Within r2SCAN+rVV10, a free-standing (110) film of 8 cation layers cut from polar orthorhombic (Pca21) ZrO2 (polar axis c, with 3 NH3 taken up on each face per 37 Å² cell) (remark: not checked against measurements) is found to have a surface excess stress parallel to the cell edge of length 5.08 Å (positive values indicate tension) of -1.74 N/m, a surface stress ⊥ 5.08 Å cell edge (+ tensile, − compressive) of 0.65 N/m and a magnitude of the surface stress f_xy (x along the 5.08 Å cell edge) of 0.00 N/m.